Computed values

| formula | case | functional | remark | reaction energy per molecule (from the uncoated surface and the gas, negative if favourable) [eV] |
|---|---|---|---|---|
| bare Cu(111) | ordered monolayer of the carboxylic acid C12H22O2 (R-COOH → RCOO* + ½ H2, R = undec-10-enyl), 5.21 molecules per nm², 2 per cell | optB88-vdW on rev-vdW-DF2 geometries | not checked against measurements | -1.90 |